We ran r2SCAN ΔSCF on Si on Ga's site next to interstitial H in CuAu-I ordered InGaAs2 (P-4m2) (In and Ga in alternate (001) planes (the real alloy is mostly random), charge 0, atom: As with 1 Ga at 2.47 Å, 2 In at 2.62 Å and 1 Si at 2.95 Å, 2.9 Å from the defect) (remark: such values missed their lab check; one k-point can split like atoms by about 0.3 eV) and found that its As 3d core-level binding energy shift from the defect-free crystal is -0.33 eV, its initial-state As 3d binding-energy shift with respect to the pristine crystal is -0.25 eV and its final-state term of the As 3d CLS (referenced to the defect-free bulk) is -0.08 eV.

We ran PBEsol ΔSCF on r2SCAN geometries on an oxygen interstitial in GaAs (charge 0, atom: As with 1 O at 1.76 Å and 3 Ga at 2.43 to 2.45 Å, 1.8 Å from the defect) (remark: such values missed their lab check; one k-point can split like atoms by about 0.3 eV; r2SCAN's shift here is within 25% of that measured for like bonds) and found that its As 3d core-level binding energy shift from the defect-free crystal is 0.52 eV.

When a carbon-site vacancy next to an arsenic-for-silicon substitution in 4H-SiC (4H polytype, charge +1, on the C site with 4 Si at 1.88 to 1.90 Å and the Si site with 4 C at 1.89 to 1.90 Å, atom: As with 3 C at 1.97 Å, part of the defect) is calculated with HSE06 ΔSCF on r2SCAN geometries (remark: such values missed their lab check), the As 3d core-level binding energy shift relative to substitutional As on the Si site in charge state +1 is -1.51 eV.

When As on Si's site next to interstitial N in diamond cubic Si (Fd-3m) (charge 0, atom: As with 4 Si at 2.38 to 2.76 Å, part of the defect) is calculated with r2SCAN ΔSCF (remark: such values missed their lab check; one k-point can split like atoms by about 0.3 eV), the As 3d core-level binding energy shift relative to substitutional As on the Si site in charge state +1 is -1.05 eV, the initial-state term of ΔE_B(As 3d) (reference: As on the Si site, defect charge +1) is -1.03 eV and the As 3d XPS shift due to final-state effects (referenced to arsenic substituting for silicon in the +1 charge state) is -0.02 eV.

When an As atom (bonded to 2 Al at 2.48 Å and 2 In at 2.62 Å; 8.1 Å into the In0.5Al0.5As from the interface) in a stack of commensurately strained In0.5Al0.5As on (001) In0.5Ga0.5As is calculated with r2SCAN ΔSCF on HSE06 geometries (remark: atoms' shifts narrowly missed their lab check; one small model of the interface; the alloy is an ordered stand-in; includes this model's interface dipole), the arsenic 3d binding energy minus its average over the interior of the In0.5Ga0.5As is -0.04 eV.

When an As atom (bonded to 4 Ga at 2.46 Å; 9.2 Å into the GaAs from the interface) in a stack of commensurately strained AlAs on (001) GaAs is calculated with PBEsol ΔSCF on HSE06 geometries (remark: atoms' shifts narrowly missed their lab check; one small model of the interface), the arsenic 3d binding energy minus its average over the interior of the GaAs is 0.00 eV, the initial-state contribution to the As 3d core-level shift relative to the mean line inside the GaAs is 0.00 eV and the electronic relaxation contribution to the As 3d BE shift from the average over interior arsenic atoms of the GaAs is 0.00 eV.

When an As atom (bonded to 4 In at 2.67 to 2.91 Å; 1.7 Å into the InAs from the interface) in a stack of Al2O3 on InAs(001) (In-term.) is calculated with r2SCAN ΔSCF on HSE06 geometries (remark: atoms' shifts narrowly missed their lab check; one small model of the interface), the arsenic 3d binding energy minus its average over the interior of the InAs is 0.05 eV.

When As on C's site next to interstitial H in C (Fd-3m) (charge 0, atom: As with 1 H at 1.44 Å and 4 C at 1.79 to 1.84 Å, part of the defect) is calculated with r2SCAN ΔSCF (remark: such values missed their lab check), the As 3d core-level binding energy shift relative to substitutional As on the C site in charge state +1 is -2.63 eV, the initial-state term of ΔE_B(As 3d) (reference: As on the C site, defect charge +1) is -2.35 eV and the As 3d XPS shift due to final-state effects (referenced to arsenic substituting for carbon in the +1 charge state) is -0.28 eV.